DFT results

According to RPBE, the fcc Ir(111) / B20 CoSi(001) junction (listed from the bottom up, matched at 15:5 surface cells, strained by up to 1%, each crystal's close-packed rows turned from the last one's by 3°) (remark: the same calculation in r2SCAN missed its lab check; an idealized interface) has a work of adhesion between the lower Ir and the upper CoSi of 2.94 J/m2.